vacuum-separated HfO₂ (001) slab containing 6 cation planes and constructed from the non-centrosymmetric orthorhombic structure (space group Pca2_1), polar axis along c, 1×2 cell, OH⁻ added to the positive face and H⁺ to the negative face, 2 of each per 52 Å² cell
functional: HSE06 on r²SCAN+rVV10 geometries
remark: not checked against measurements; rough, as the bare film leaves this phase
energy change from the bare film (per pair of charges put on the faces, taking up H2O, negative if favorable): -0.633 eV

vacuum-separated Hf₀.₅Zr₀.₅O₂ (001) slab containing 8 cation planes and constructed from the non-centrosymmetric orthorhombic structure (space group Pca2_1), polar axis along c, alternating Hf/Zr layers, uptake of 2 H₂O per 26 Å² on each face, face polarity labels taken from the as-cut slab
functional: r²SCAN on r²SCAN+rVV10 geometries
remark: the same calculation in r2SCAN+rVV10 missed its lab check; the film left that phase as it relaxed, and what it became depends on the search; rough, as the bare film leaves this phase
energy change from the bare film (per H2O taken up, negative if favorable): -1.553 eV